Calculated properties

Compound & System & Functional & Remark & Result \\
\hline
amorphous Ta3N5 & reaction Ta-N + HF → Ta-F + H-N of one molecule with one Ta-N bond, at one 2.07 Å bond picked as typical, with the attacked Ta bonded to 5 N, and the leaving N to 3 Ta at angles of 103° and 121° to the bond & r²SCAN+rVV10 & this method missed its lab check on reaction energies; a learned potential made the glass; other bonds change too; the search is unsure in glasses with a metal; the molecule splits at another bond first; the attacked bond doesn't fully break & reaction Gibbs energy at 25 °C and 1 bar partial pressure of each gas -0.20 eV; reaction Gibbs energy at 400 °C and 1 bar partial pressure of each gas 0.39 eV; reaction Gibbs energy at 900 °C and 1 bar partial pressure of each gas 1.15 eV \\
unpassivated, adsorbate-free Si(001) surface, 2×1 & reaction Si2H6(g) → Si2H5* + H* (dissociative adsorption) at neighbouring atoms of two dimers in one row (bare Ge and bare Ge), 2.36 nm² slab cell & r²SCAN+rVV10 & this method missed its lab check on barriers; a state with two lone dangling bonds may have a lower, spin-polarized form & barrier height referenced to the adsorbed state 0.54 eV; TS energy vs. separated reactants -0.08 eV; reverse activation energy 1.71 eV; maximum uphill energy along the reaction pathway, from any state to any later one 0.54 eV \\
the reaction Rh(cyclo[CH2CH2CHCHCH2CHCHCH])(Cp)* → Rh(Cp)* + cyclo[CH2CH2CHCHCH2CHCHCH]* on Rh(211) & - & rev-vdW-DF2 & this method missed its lab check; the barrier may be far too high, as the path may not begin at the reactant's lowest pose & activation energy from the adsorbed reactant 0.91 eV \\
layered hexagonal (held flat) Al0.75Sc0.25N with Y on 16.7% of the cation sites & clamped to the wurtzite phase's (0001) plane at 0% biaxial strain, one quasi-random Al28Sc12Y8N48 cell & r²SCAN+rVV10 & - & effective coordination of Al atoms 3.4; average bond length of Al 1.871 Å; effective coordination of Y atoms 4.4; average bond length of Y 2.190 Å; effective coordination of Sc atoms 4.3; average bond length of Sc 2.066 Å \\